Simulation summary

revPBE+D3(BJ) predicts that the (11-20) surface of SrCu2Ga (R-3m) (6.4 Å film) (remark: doubtful: it includes the strain energy of another functional's geometry) has a surface energy σ of 1.39 J m⁻².
DFT (PBEsol) predicts that the (11-20) surface of La2O2Se (P-3m1) (4.0 Å film) has a surface energy σ of 0.79 J m⁻².